Crystal  System  Theory  Remark  Result
thermally activated (plasma-free) ALD of CoSi2 on CoSi2(110) exposing both Co and Si, exposures in the order CoCl2, Si2Cl6, H2  doses: 10 Pa for 2 s then 100 Pa for 10 s then 100 Pa for 10 s, with 5 s purges  a mean-field microkinetic model on r2SCAN+rVV10//rev-vdW-DF2 (worse than guessing on published processes)  this model missed its lab check; growth may be false or begin too cold, as the functionals may put it too far downhill; growth from the precursor alone may be false; some by-products' volatility is assumed; self-limited growth, off the film's composition; the amount may depend on the film's assumed reach  net Co gain per ALD cycle at a substrate temperature of 400 °C 9.6 atoms/nm²; net Si gain per ALD cycle at a substrate temperature of 400 °C 7.7 atoms/nm²
thermal atomic layer deposition of Co on Co(0001) from Co2(CO)8 and H2O2, with Co2(CO)8 dosed first  doses: 10 Pa for 2 s then 100 Pa for 10 s, with 5 s purges  a mean-field microkinetic model on RPBE//rev-vdW-DF2 (worse than guessing on published processes)  this model missed its lab check; the model has no sink for the precursor's carbon, so any that stays limits growth; unlimited, CVD-like growth from an endless supply of gas  net Co gain per ALD cycle at a substrate temperature of 100 °C 2300 atoms/nm²; net Co gain per ALD cycle at a substrate temperature of 200 °C 110000 atoms/nm²; net Co gain per ALD cycle at a substrate temperature of 300 °C 170000 atoms/nm²; net Co gain per ALD cycle at a substrate temperature of 400 °C 140000 atoms/nm²
thermal ALD of CoSi on Co/Si-terminated CoSi(100) from Co(iPr-amd)2, then SiH3Cl  doses: 10 Pa for 2 s then 100 Pa for 10 s, with 5 s purges, iPr-amd: N,N'-diisopropylacetamidinate  a mean-field microkinetic model on r2SCAN+rVV10//rev-vdW-DF2 (worse than guessing on published processes)  this model missed its lab check; growth from the precursor alone may be false; the precursor already loosens a ligand as it lands; the model has no sink for the precursor's carbon, so any that stays limits growth; some by-products' volatility is assumed; the precursor may be bound too weakly, as this method favours another spin; the slab's lower magnetic state isn't used; no growth of CoSi, with solid Si3N4 favoured; that may be false, as this functional puts deposition too far uphill  net Co gain per ALD cycle at a substrate temperature of 100 °C 0.011 atoms/nm²; net Si gain per ALD cycle at a substrate temperature of 100 °C 0.00 atoms/nm²; net Co gain per ALD cycle at a substrate temperature of 200 °C 0.00 atoms/nm²; net Si gain per ALD cycle at a substrate temperature of 200 °C 0.00 atoms/nm²